We ran harmonic transition-state theory on RPBE//rev-vdW-DF2 on the reaction CHCC* → CH* + C2* on Mo(110) and found that its log10 of the forward rate constant in s⁻¹ at 200 °C is 8.3, its log10 of the forward rate constant in s⁻¹ at 300 °C is 9.2, its log10 of the forward rate constant in s⁻¹ at 400 °C is 9.8 and its lg(k_rev/s⁻¹) at 300 °C, site-normalised, unit coverages is 1.0. When the reaction RuO(PhEt)* → Ru(PhEt)* + O* on Ru(10-15) (PhEt: ethylbenzene) is calculated with harmonic transition-state theory on rev-vdW-DF2 (remark: this method missed its lab check on barriers; the barrier may be too low, as DFT didn't follow the whole path), the log10 of the forward rate constant in s⁻¹ at 200 °C is 10.6, the log10 of the forward rate constant in s⁻¹ at 300 °C is 11.0, the log10 of the forward rate constant in s⁻¹ at 400 °C is 11.3 and the lg(k_rev/s⁻¹) at 300 °C, site-normalised, unit coverages is 5.6. When the elementary step Rh(CH2CHCH2)(CO)2* + * → Rh(CH2CHCH2)(CO)* + CO* on Rh(211) is calculated with harmonic transition-state theory on optB88-vdW//rev-vdW-DF2 (remark: the same calculation in rev-vdW-DF2 missed its lab check on barriers), the log10 of the forward rate constant in s⁻¹ at 200 °C is 12.5, the log10 of the forward rate constant in s⁻¹ at 300 °C is 12.6, the log10 of the forward rate constant in s⁻¹ at 400 °C is 12.7, the lg(k_rev/s⁻¹) at 300 °C, site-normalised, unit coverages is 8.9 and the base-10 logarithm of the reactive sticking coefficient at 300 °C is 0.0. We ran harmonic transition-state theory on optB88-vdW//rev-vdW-DF2 on the acac-release step SiH3OC(CH3)(CHC(CH3)(O))* ⟶ acac* + SiH3* at the Ir(211) surface (acac: acetylacetonate) (remark: the same calculation in rev-vdW-DF2 missed its lab check on barriers; a lower, chelated state may have been missed; the path may rise further; the barrier may be far too high, as the path may not begin at the reactant's lowest pose; it probably has a faster way to split; only an estimate, as no saddle converged; a reactant or product has no intact minimum; further bonds break past the saddle) and found that its log10 of the forward rate constant in s⁻¹ at 200 °C is 9.5, its log10 of the forward rate constant in s⁻¹ at 300 °C is 10.1 and its log10 of the forward rate constant in s⁻¹ at 400 °C is 10.5.